B2 cobalt aluminide, (110) slab, 16.2 Å thick by GGA-PBEsol => density of states within about 0.2 eV of the Fermi level 0.489 states/eV per atom
DyCoSi (Pnma, no. 62) by GGA-PBE => formation energy -0.69 eV per atom
magnesium fluoride (Pa-3, no. 205), (001) slab, 10.0 Å thick by GGA-PBE => electron affinity 2.78 eV
Sb6SeTe8 (Cm, no. 8), neutral Se-on-Te antisite defect (site 4 of 5), 30-atom host supercell, chemical potentials taken from the elemental phases by PBEsol+D3(BJ) (remark: doubtful: it includes the strain energy of another functional's geometry) => formation energy -0.04 eV
LaScTa2O8 (C222, no. 21) by PBE0 => calculated band gap 4.73 eV
RbFe2As2 (I4/mmm, no. 139) by GGA-PBEsol => net magnetic moment 0.29 μB per atom
6H-lead iodide by DFT-LDA => calculated smallest direct gap 2.017 eV [experiment: PbI2 (P-3m1): band gap 2.3 eV]
rubidium hexafluorostannate (P-3m1, no. 164), (10-10) slab, 16.1 Å thick by HSE06@PBE => electron affinity 1.71 eV
ZrMoTe8 (P422, no. 89), (100) slab, 6.5 Å thick by GGA-PBEsol => density of states within about 0.2 eV of the Fermi level 0.774 states/eV per atom
LiNbO3-type zinc metatitanate (R3c, no. 161), Zn-site Ga, 1 out of 8 by GGA-PBEsol (remark: doubtful) => net spin moment of the cell 0.001 μB, largest spin moment on one atom 0.000 μB
Ga3NPAs (Cm, no. 8), (010) slab, 5.5 Å thick by vdW-DF-cx => electron affinity 4.58 eV
LiZn, (001) film, about 7 Å thick, with Ag for the outermost Li by GGA-PBE => work function 4.09 eV
Sn3S5Se (R3) by HSE06@PBE => calculated band gap 1.82 eV
HfZrSe4 (R-3m, no. 166) by GGA-PBEsol => density of states within about 0.2 eV of the Fermi level 0.355 states/eV per atom
AlIn2N3 (Cmc21) by GGA-PBE => density 5.933 g/cm³, mean distance to the nearest neighbour 1.998 Å, lattice constant a 10.28 Å, lattice constant b 5.918 Å, lattice constant c 5.496 Å, mean distance from In to its 4 nearest neighbours 2.182 Å
HfTiGe2Si2 (F222, no. 22), (110) slab, 6.5 Å thick by GGA-PBE => density of states within about 0.2 eV of the Fermi level 0.439 states/eV per atom